DFT results

[rVV10] monoclinic Zr₃TaSe₇Te [Cm], two-dimensional structure, number of layers: 1: E_vac − EF = 5.1 eV
[r2SCAN+D3(BJ)] monoclinic Ba₂ThAg₂Se₅ [C2/m], Rb replacing Ba (RbBa), site fraction 1/6 (remark: doubtful): ΔE_sub = 3.0 eV
[HSEsol] tetragonal Pt₂Ni [I4/mmm]: DOS near EF (about ±0.2 eV) = 0.366 states/eV per atom, spin polarization near the Fermi level = -23.04 %, maximum local spin moment = 1.282 Bohr magnetons
[PBEsol] Zr2Ni7 [C2/m], (001) surface, 11.9 Å film: surface energy σ = 2.4 J m⁻²
[PBEsol] tetragonal LaGaAl₃ [I4mm], neutral Al vacancy (VAl) (5-fold site), calculated in a cell of 45 atoms: DOS near EF (about ±0.4 eV) = 0.456 states/eV per atom
[mBEEF] monoclinic Ag₂GeTe₃ [Cc], (010) facet, 20.0 Å thin film (remark: doubtful: it includes the strain energy of another functional's geometry): surface energy σ = 0.3 J m⁻²
[CAM-B3LYP] InAl2Sb3 [Pm], neutral Sb-on-In antisite (site 2 of 2), 48-atom cell (remark: doubtful): calculated max. energy gap near EF = 2.747 eV
[PBEsol+D3] rhombohedral LaH₂Cl [R3̄m]: conduction-band effective mass = 2.84 mₑ
[HSE06] In₂Te, (110) thin film, approximately 12 Å thick, with Ag on the outermost In sites: calculated band gap = 0.0 eV
[r2SCAN] tetragonal ordered In₀.₂Ga₀.₈Sb [I4̄], (100) facet, 4.9 Å thin film: VBM depth below vacuum = 4.5 eV
[MS-PBEl] MgIrGe [P-62m], Ga substituting for Ge (next to 3 Ir and 6 Mg), 1 in 9: DOS near EF (about ±0.4 eV) = 0.326 states/eV per atom
[BEEF-vdW] VCoGe [Pnma], (100) surface, 8.9 Å film: calculated band gap = 0.0 eV